Calculated properties

At the r2SCAN level, intermetallic Fe2Co2Ni (I4mm, no. 107) shows a V/N of 11.2 Å³ per atom.

According to MACE-MPA-0 (machine-learned potential), SmMnSi (samarium manganese silicide) (P4/nmm, no. 129) has a V/N of 19.7 Å³ per atom.

According to MACE-MPA-0 (machine-learned potential), Cs2IrCl4I2 (I4/mmm) (remark: doubtful: it relaxed to a cell whose proportions differ from the given one's by over 8%) has a V/N of 37.4 Å³ per atom.

According to EAM (force field), intermetallic Ti4Ag3 (I4/mmm, no. 139) has a V/N of 17.8 Å³ per atom.